Within TASK, a vacant Si site near the interface of SiO2 on 4H-SiC(1-100) (in 4H-SiC at 1.0 Å from interface 1, a (3C, 1O)-coordinated site) (remark: one site in one model; the defect moves or rebonds away from this site; includes a wider rearrangement of the stack; its rebonding leaves an atom further out short of a bond; not converged with the cell's size; the same calculation in HSE06 missed its lab check) is found to have a spacing of the (q/q−1) and (q+1/q) charge transition levels, U_eff = ε(q/q−1) − ε(q+1/q), at q = -1 of 1.68 eV and a spacing of the (q/q−1) and (q+1/q) charge transition levels, U_eff = ε(q/q−1) − ε(q+1/q), at q = -2 of -0.19 eV.
Within r2SCAN, interstitial hydrogen near the interfaces of SiO2 with the two polar faces of Al0.25Ga0.75N (3.6 Å into the a-SiO2 layer from interface 1 with the (0001) metal face of Al0.25Ga0.75N, bonds to 1 O when charged +1, to 1 Si when charged -1) (remark: one site in one model; the defect moves or rebonds away from this site; not converged with the cell's size; its depth differs with its charge; the same calculation in HSE06 missed its lab check) is found to have a spacing of the (q/q−1) and (q+1/q) charge transition levels, U_eff = ε(q/q−1) − ε(q+1/q), at q = 0 of -2.88 eV.